When Cu2LaPd [Cmcm, No. 63] is calculated with r2SCAN+rVV10, the B0 is 91 GPa.